Simulation summary

- InGaZnO4 (amorphous, low density, 4.75 g/cm³), H atom (of a hydroxyl; nearest O at 0.973 and 2.43 Å; its O has Ga at 1.92 Å (which has 4 O), In at 2.15 Å (5 O)) at interstitial H (charge +1; as a hydroxyl; nearest metals Ga at 2.6 Å, In at 2.8 Å, Ga at 2.9 Å, Zn at 3.0 Å and Zn at 3.4 Å): HSE06 on r2SCAN geometries (remark: such values missed their lab check, which had only other elements; a learned potential made the glass) quadrupole coupling C_Q of ²H 0.278 MHz, field-gradient asymmetry η 0.03